Simulation summary

We ran r2SCAN on Ta2Fe3Ga (space group P63/mmc) and found that its magnetic moment per atom is 0.87 Bohr magnetons per atom.